formula & symmetry & case & theory & remark & result \\
\hline
HCl* → Cl* + H* bond scission on Si-terminated NiSi2 (111) pre-covered with 5.2 Cl nm⁻² & - & surface cell area 1.15 nm² & rev-vdW-DF2 & not checked against measurements & reaction energy for separately adsorbed reactants and products -0.90 eV \\
a shorted capacitor of polar (Pca21) ZrO2 (001) between Al(110) electrodes & - & 8 cation planes thick, fcc Al strained to fit the film, abrupt single-domain model, polarization counted from cubic fluorite, polarized from bottom to top, with one O moved from the film's outermost layer into the electrode at the bottom interface, one per 80 Å², neutral cell, planes counted from the interface that the polarization points away from & r2SCAN+rVV10 & not checked against measurements; the electrode is strained by up to 6.5%; an electrode reconstructed & average cation Bader charge in cation layer 7 2.66 e; average cation Bader charge in cation layer 8 2.14 e \\
the reaction CH3OH* → CH2OH* + H* on Rh(211) precovered with 1.7 (MeCp) per nm² & - & 1.78 nm² cell & r2SCAN+rVV10//rev-vdW-DF2 & the same calculation in rev-vdW-DF2 missed its lab check on clean surfaces' barriers; the layer has a lower arrangement that the search missed; the slab's lower magnetic state isn't used & Ea from the adsorbed reactant 0.51 eV; Ea,rev (from separately adsorbed products) 0.96 eV \\
Ga-substituted wurtzite Zn0.67Mg0.33O (cation-site fraction 4.17%) with compensating cation vacancies (cation-site fraction 2.08%) & - & zero external stress, single Zn29Mg16Ga2O48 SQS cell, concerted ferroelectric switching via layered hexagonal geometry & PBEsol & - & c-axis spontaneous polarization, half the polarization change on switching 81.4 μC/cm² \\
SnO2 with an amorphous structure & - & reaction Sn-O + HBr → Sn-Br + H-O of one molecule with one Sn-O bond, one site picked for a low-lying product, d(Sn–O) = 1.98 Å, ∠Sn–O–Sn = 125°, attacked Sn bound to 6 O, leaving O to 2 Sn & PBE0-D3(BJ) on r2SCAN+rVV10 geometries & the same calculation in r2SCAN+rVV10 missed its lab check on reaction energies; a learned potential made the glass; other bonds change too; the search is unsure in glasses with a metal; the molecule falls apart with no barrier; includes a lasting rearrangement of the glass & reaction energy relative to the gas-phase molecule and the pristine glass (negative = exothermic) -0.21 eV \\
α-AlF3(01-12) with one added AlF3 unit & - & ligand transfer F* + Hhfac → hfac* + HF, which hands hfac to the added Al atom (originally bonded to 5 F), 1.92 nm² cell & HSE06-D3(BJ)//r2SCAN+rVV10 & not checked against measurements; the product has a lower form & reaction energy from the separated reactants to the separated products 0.75 eV; ΔE_des of the gaseous product 0.24 eV \\
a-Ga-Zn-O (cation ratio Ga:Zn = 1:2) & - & O atom (bonded to 2 Ga and 1 Zn at 1.80 to 1.98 Å), pristine, quenched model 3 & HSE06 on r2SCAN geometries & such values missed their lab check; a learned potential made the glass & nuclear quadrupole coupling constant C_Q of ¹⁷O 4.49 MHz \\
bixbyite In2O3 & Ia-3 & complex of an aluminum substitutional on indium and a zinc substitutional on indium, charge 0, spin 1/2, on the In site with 6 O at a mean 2.18 Å and the In site with 6 O at a mean 2.19 Å, about C1 symmetry, nucleus: O with 1 Al at 1.99 Å and 2 In at 2.24 to 2.35 Å, with the most spin & r2SCAN on HSE06 geometries & a lower, rearranged state exists; in a test radical the isotropic part was over 25% off the all-electron value & isotropic ¹⁷O hyperfine constant A_iso -88.7 MHz; anisotropic ¹⁷O hyperfine coupling constant b (A∥ = a + 2b) -107 MHz \\
gaseous AlBr3 & - & name: aluminium tribromide & binary-encounter-Bethe (BEB) theory on G0W0 levels//ωB97X-D3(BJ) & not checked against measurements & total EI cross section (100 eV) 13.9 Å²; total EI cross section (200 eV) 10.3 Å²; total EI cross section (500 eV) 5.68 Å²; total EI cross section (1000 eV) 3.36 Å² \\
HfO2, tetragonal, S.G. P42/nmc, cation sites 9.38% Al and 9.38% V & - & stress-free, Hf26Al3V3O64 SQS supercell, one configuration & HSE06 & not checked against measurements; the tetragonal cell is distorted, and is tetragonal only on average & shortest pseudocubic lattice parameter 5.008 Å; intermediate pseudocubic lattice parameter 5.042 Å; longest pseudocubic axis 5.279 Å \\
slab model of the orthorhombic Pca21 HfO2 (111) surface (free-standing, 6 cation layers) & - & polar axis c, with 1 × (OH⁻ added on the positive face and H⁺ added on the negative face), doped with 2 N for O and 1 O vacancy per 45 Å² cell, dopants in the middle layers & one-shot HSE06 on r2SCAN+rVV10 orbitals and geometries & not checked against measurements; the doped film is only metastable & E_sol (NH3 in, H2O out) 3.006 eV per N \\
layered hexagonal AlN co-doped with 8.33 cat% Ca and 8.33 cat% Hf, held flat & - & epitaxial constraint: wurtzite-phase (0001), biaxial strain -2%, single quasirandom configuration, Al40Ca4Hf4N48 & r2SCAN+rVV10 & not checked against measurements & lattice constant a 3.139 Å; unit-cell edge c 4.702 Å \\
bare Al(111) & - & ordered monolayer of the thiol C11H24S (R-SH → RS* + ½ H2, R = undecyl), 4.84 molecules per nm², 1 per cell & BEEF-vdW on rev-vdW-DF2 geometries & this kind of calculation missed its lab check; such changes were mostly too negative; a thicker slab binds a little more weakly & work function change upon coating -0.86 eV \\
amorphous phase of In-Ga-Zn-O with 5:1:6 cation stoichiometry & - & In atom (bonded to 5 O; 3.31 Å from the defect) at interstitial H (charge +1; as a hydroxyl; nearest metals Ga at 2.6 Å, In at 2.7 Å, In at 2.8 Å, In at 2.9 Å and Zn at 3.3 Å) & HSE06 on r2SCAN geometries & such values missed their lab check, which had only other elements; a learned potential made the glass & nuclear quadrupole interaction constant C_Q(¹¹⁵In) 286 MHz \\
hydroxyl-covered monoclinic ZrO2(-111) with a bridging OH density of 4.5 × 10¹⁴ cm⁻² & - & C atom (bonded to 2 H, C and Al, and to Zr of the surface) of intact adsorbed AlEt3, areal coverage of 0.75 per square nanometer & r2SCAN+rVV10 & a bond of the surface opens & length of the C–H bond 1.11 Å; bonded C–C distance 1.53 Å; length of the C–Al bond 2.03 Å; r(C_ads–Zr_surf) 2.88 Å; height above the topmost non-hydrogen atom of the adsorbate-free surface 1.1 Å \\
ordered Hf0.5Zr0.5O2 & Pc & complex of an aluminum substitutional on hafnium and a gallium substitutional on hafnium, polar orthorhombic phase, Hf and Zr in alternate (001) planes, charge -1, spin 1/2, about C1 symmetry, nucleus: Zr with 7 O at 2.02 to 2.31 Å, 2.22 Å from the atom with the most spin & PBEsol on HSE06 geometries & this charge is never the stable one; the isotropic part is numerically unsure by about 3 MHz; the isotropic part lacks core polarization & ⁹¹Zr Fermi contact term A_iso 4.55 MHz \\
rock salt Al0.75Sc0.25N with Hf on 4.17% of the cation sites and C on 4.17% of the anion sites & - & stress-free, one quasi-random Al34Sc12Hf2C2N46 cell & PBEsol & not checked against measurements & lattice constant a 4.207 Å \\
zinc-blende InP & - & complex of a magnesium substitutional on indium and an oxygen substitutional on phosphorus, charge 0, atom: O with 1 Mg at 2.09 Å and 3 In at 2.33 Å, part of the defect & r2SCAN & - & ground-state partial charge on oxygen from Bader analysis -1.27 e \\
IrSi & Pnma & zinc substitutional on iridium & r2SCAN & - & partial charge on zinc from Bader analysis 0.47 e; atomic magnetic moment of zinc 0 μ_B; trace of the relaxation volume tensor 2.4 Å3; shortest zinc-silicon distance 2.47 Å; shortest zinc-iridium distance 2.68 Å \\
SiO2(101) (α-cristobalite, 4.9 single silanols/nm²) & - & band of the O-H stretch of OH bonded to Si (one mode per cell) at the reacting site before the step Hf-O-H* + TiCl4 → Hf-O-TiCl3* + HCl (earlier: HfCl4 binds at O-H and loses Cl as HCl, then H2O replaces the grafted group's Cl with OH, releasing HCl (three times)), cell area 1.6 nm² & r2SCAN+rVV10 & such values missed their lab check in r2SCAN+rVV10 & wave number (harmonic) 3795 cm-1; anharmonicity-corrected wavenumber (Morse model) 3608 cm-1; harmonic vibrational frequency upon H-to-D isotopic substitution 2763 cm-1 \\
RuAl & Pm-3m & zinc atoms randomly occupying ruthenium lattice sites, defect-to-lattice-site ratio 2.8:100, corresponding to 6% of the ruthenium positions & PBEsol & - & density 7.89 g/cm3; volume dilatation referred to a perfect lattice of as many sites (uncertain by no less than 0.5 percentage points) 0.5 % \\
Nb 6-mer on clean Ge(100) reconstructed p(2×2) with buckled dimers & - & lowest in energy among the heaped or upright isomers & r2SCAN+rVV10 & may include a change of the surface itself; an atom lies within the surface & closest Nb···Nb contact within the cluster 2.42 Å; closest contact with a surface Ge atom 2.63 Å; cluster charge by Bader (QTAIM) partitioning 3.27 e; net Hirshfeld spin moment of the cluster 1.8 μ_B; cluster–support adhesion energy, E_adh (gas-phase cluster fixed in the adsorbed geometry as reference, positive for binding) 16.94 eV \\
Si(001)-(2×1) slab with the remaining surface sites passivated by hydrogen & - & band of the Si-H stretch of SiH bonded to three Si (one mode per cell) at the reacting site after the step BH3(g) → BH2* + H* (at neighbouring atoms of two dimers in one row (bare Si and bare Si)), cell area 2.4 nm² & PBEsol & the product may have lower forms & wave number (harmonic) 2121 cm-1 \\
beta-Si3N4 & P63/m & Se on N's site, charge -2, spin 1/2, on the N site with 3 Si at a mean 1.74 Å, about C1 symmetry, nucleus: Si with 3 N at 1.78 to 1.85 Å and 1 Si at 2.45 Å, 3.03 Å from the atom with the most spin & HSE06 & this charge is never the stable one; the isotropic part lacks core polarization & ²⁹Si isotropic hyperfine coupling constant 20.1 MHz; anisotropic HF interaction constant b for ²⁹Si (defined by A∥ = a + 2b) -8.99 MHz \\
second transition state in the aqueous cleavage of the Si-O bond of Si(OH)2-O in the ring Si(OH)2O(SiH2O)4 (a cluster model of SiO2) by H2F3⁻ & - & 3 further explicit waters, etchant at 1 mol/L, associative path; at this point: Si-O breaks and 2 H transfers & ωB97M-V/SMD//B3LYP-D4 & - & Wiberg bond index of the Si–O bond to the leaving group 0.37; partial charge on the central Si from IAO population analysis 1.91 e; IAO charge on the leaving O -0.90 e \\
Ru substituting for one Al atom in the outermost atomic layer of Al-terminated NiAl(100) & - & - & BEEF-vdW on rescaled rev-vdW-DF2 geometries & the same calculation in rev-vdW-DF2 missed its lab check on pure metals; the clean slab may be magnetic & substitutional formation energy E_form (Ru supplied by solid ruthenium, Al removed to solid aluminum) 0.73 eV \\
amorphous phase of In-Ga-Zn-O with 1:4:1 cation stoichiometry & - & In atom (with a share of the trapped electrons; neighbours O at 2.14, 2.23, 2.35 and 2.62 Å; nearest metal Zn at 2.90 Å; 4.02 Å from the defect) at interstitial H (charge -1; as a hydroxyl; nearest metals Zn at 2.4 Å, Ga at 2.5 Å, In at 2.6 Å, Zn at 2.7 Å and Zn at 2.7 Å) & r2SCAN ΔSCF & not checked against measurements; a learned potential made the glass; it may ionize in a larger cell; metals trap two of the electrons, and in HSE06 such forms are almost never as stable as charge +1; without the cell's charged background, about 0.2 eV higher per unit of positive charge & In 3d BE shift vs. mean In BE of the defect-free film -0.84 eV \\
polar orthorhombic (Pca21) Hf0.5Zr0.5O2 with N on 3.12% of the anion sites and compensating vacancies on 1.56% of the O sites & - & (111) film at 0% biaxial strain, one quasi-random Hf16Zr16O61N2 cell, single domain, axis 1 the long one and 3 along the polarization as counted from fluorite & LDA & not checked against measurements & stiffness tensor element c11 409 GPa; stiffness tensor element c22 400 GPa; stiffness tensor element c33 399 GPa; stiffness tensor element c23 140 GPa; stiffness tensor element c13 133 GPa; stiffness tensor element c12 167 GPa \\
glassy Ga2O3 & - & O atom (bonded to 3 Ga; 3.69 Å from the defect) at an O vacancy holding one H (charge +1; as H on metal; the missing O was bonded to 3 Ga; nearest metals Ga at 1.9 Å, Ga at 1.9 Å, Ga at 2.2 Å, Ga at 3.2 Å and Ga at 3.4 Å) & r2SCAN & such values missed their lab check; a learned potential made the glass & nuclear quadrupole coupling constant C_Q of ¹⁷O 6.78 MHz; EFG tensor asymmetry 0.34 \\
a-In-Ga-O (cation ratio In:Ga = 1:5) & - & Ga atom (bonded to 4 O; 3.24 Å from the defect) at an O vacancy holding two H (charge +2; as one H on metal and a hydroxyl; the missing O was bonded to 3 Ga; nearest metals Ga at 1.8 Å, Ga at 2.1 Å, Ga at 2.1 Å, Ga at 3.1 Å and Ga at 3.6 Å) & HSE06 on r2SCAN geometries & such values missed their lab check; a learned potential made the glass & ⁷¹Ga QCC (C_Q) -14.8 MHz \\
clean α-Al2O3(0001) & - & N atom (in C6H18N3Zr; bonded to 2 C and Zr) of reacted ZrCp(NMe2)3 (split into C6H18N3Zr (on Al and O) and C5H5 (on Al)), areal coverage of 0.73 per square nanometer & HSE06 ΔSCF on r2SCAN+rVV10 geometries & not checked against measurements; other products may be lower & N 1s core-level shift (CLS) vs. gas-phase CpZr(NMe2)3 N bonded to 2 C and Zr, mean of 3 alike atoms 0.17 eV \\
c-BN & - & Co_{i} migration, path: the lowest for long-range travel, charge +1 & HSE06 & a rival form or path lies close; not checked against measurements & volume of migration, defined as +∂Em/∂p 2.4 Å3; lowest slope of migration energy vs. tensile biaxial strain in the (001) plane among hop orientations -112 meV/%; biaxial strain sensitivity of the activation energy for migration, (001) plane, tension positive, signed maximum over orientations -56 meV/%; lower limit over orientations of the slope of hopping barrier versus tensile strain, uniaxial loading along [110] -200 meV/%; largest (most positive) strain coefficient of the migration energy among orientations, under uniaxial tension along [110] 144 meV/% \\